Ru2Co2NiSi10 [C2/m] / HSE (remark: doubtful: it includes the strain energy of another functional's geometry) / ΔH_f -0.39 eV/atom
AlZn4Sc5 [P4/mmm] / r²SCAN / ΔH_f -0.44 eV/atom
Hf2ZrTi3In2 [Fmmm] / PET-OMat-S (machine-learned potential) / ΔH_f -0.12 eV/atom
TaO2 (tantalum(IV) oxide) [I4_1/a] / r²SCAN / ΔH_f -2.85 eV/atom